DFT results

Formula  Space group  Case  Functional  Remark  Result
1T-TaS2  P-3m1  -  LDA+SOC  -  average DOS within approximately ±0.2 eV of the Fermi level 0.505 states/eV per atom
Ga2PAs  Cm  +1% biaxial strain in the (010) plane  PBEsol  -  lowest q = 0 optical phonon frequency ν$_{opt}$ (minus sign if imaginary) 64.66 cm-1
tetragonal FeCo$_{2}$Ni  I$\bar{4}$m2, no. 119  (001) in-plane biaxial strain of +1.6%  r2SCAN  -  V/N 11.0 A^3/atom
RuCo3Cu  R3m  -  PET-OMat-S (machine-learned potential)  -  V/N 11.8 A^3/atom
triclinic C$_{2}$H$_{6}$N$_{10}$S$_{2}$  P$\bar{1}$, no. 2  -  HSE06+D3  -  theoretical band gap E$_{g}$ 3.43 eV
tetragonal In$_{3}$P$_{2}$Sb  I4/mmm, no. 139  under an applied pressure of 2 GPa  r2SCAN  -  V/N 22.8 A^3/atom
tetragonal CsInSe  P4/nmm, no. 129  -  PBEsol  -  m$_{e}$* 0.43 m_0
rhombohedral Ni$_{5}$Sn  R32, no. 155  FM state  HISS  -  average DOS within approximately ±0.4 eV of the Fermi level 0.302 states/eV per atom; spin polarisation near the Fermi level -12.96 %; max. atomic spin moment m$_{s}$ 0.983 Bohr magnetons
trigonal RePtS$_{3}$Se  P3m1, no. 156  -  r2SCAN  doubtful: it includes the strain energy of another functional's geometry  E$_{form}$ -0.30 eV atom⁻¹
monoclinic SrCaPd$_{2}$Al$_{4}$Si$_{2}$  C2, no. 5  (100) in-plane biaxial strain of +1.2%  HSE06  -  theoretical band gap E$_{g}$ 0.00 eV
trigonal CsTlZn$_{2}$P$_{2}$  P$\bar{3}$m1, no. 164  -  HSE06  -  theoretical E$_{g}$^dir 1.365 eV
monoclinic KNaPuCl$_{6}$  Cm, no. 8  (001) in-plane biaxial strain of +3%  PBEsol  -  V/N 29.9 A^3/atom
cubic TiAg$_{2}$Al  Fm$\bar{3}$m, no. 225  -  r2SCAN  -  ρ$_{calc}$ 7.345 g/cm3; mean nearest-neighbor separation 2.773 Å; unit cell dimension a 6.405 Å; average nearest-neighbor distance at the 8-coordinate Ag site 2.773 Å
tetragonal rutile VO$_{2}$  -  +2.4% uniaxial deformation along [110], cell otherwise fixed  HSE06  -  max. atomic spin moment m$_{s}$ 1.031 Bohr magnetons
tetragonal Ag$_{2}$CuAl  P4/mmm, no. 123  -  EAM (force field)  -  V/N 15.8 A^3/atom
tetragonal AlCrRh$_{4}$Ga$_{2}$  P4/mmm, no. 123  under an applied pressure of 3 GPa  HSE06  -  theoretical band gap E$_{g}$ 0.00 eV